DFT results

Task: estimate the DFT-PBEsol result for the (100) facet of CeMn₂Ge₂ in I4/mmm (3.9 Å thick film) (remark: doubtful).
Answer: density of states within about 0.2 eV of the Fermi level 1.532 states/eV per atom, spin polarisation near the Fermi level -60.09 % and largest spin moment on one atom 2.471 μB

Q: What does rVV10 give for Te₅Se in C2?
A: The bulk modulus is 28 GPa.

Q: What does DFT (r2SCAN) give for the (11-20) surface of Sc3AlN4 in R-3m (7.8 Å film)?
A: The ionization potential is 3.45 eV.

Q: What does HSE06@PBE give for a 2D form of WSeTe in P-3m1 (3 monolayers) (remark: doubtful)?
A: The ionization potential is 5.01 eV.

Task: estimate the DFT (r2SCAN) result for a 2D form of β-V₂O₅ (2 monolayers).
Answer: ionization potential 9.16 eV

Task: estimate the DFT-PBE result for a neutral nitrogen vacancy defect in Hf₅ZrN₆ in P31m (36-atom cell, chemical potentials of the pure elements) (remark: doubtful).
Answer: defect formation energy 3.20 eV

Task: estimate the DFT (LDA) result for the (11-20) facet of GaAlAsBi in R3m (4.3 Å thick film) (remark: doubtful: it includes the strain energy of another functional's geometry).
Answer: surface energy 0.47 J/m²

Task: estimate the DFT-PBE result for the (110) facet of LiZnP in F-43m (6.1 Å thick film).
Answer: calculated smallest direct gap 1.301 eV

Q: What does DFT-PBEsol give for a selenium substitutional on antimony (site 3 of 4) in Al₃AsSb₂ in P3m1 (substituted fraction x = 1/12)?
A: The substitution energy is -0.34 eV.

Q: What does WC give for NbV3O8 in C2/m?
A: The density of states within about 0.4 eV of the Fermi level is 0.496 states/eV per atom, the spin polarisation near the Fermi level is 89.29 % and the largest spin moment on one atom is 1.268 μB.

Q: What does MACE-MPA-0 (machine-learned potential) give for the neutral palladium self-interstitial in Cu3Au-type PdAu₃ (32-site supercell, μ_Au at the Au-rich limit)?
A: The defect formation energy is 4.00 eV.

Task: estimate the DFT (LDA) result for a silicon substitutional on gallium in ordered Ga₀.₅In₀.₅Sb in P3m1 (11.1% Si-doped).
Answer: lattice constant a 4.426 Å, lattice constant c 7.256 Å, mean distance from the doped site to its 4 nearest neighbours 2.645 Å and change in volume per atom 0.249 %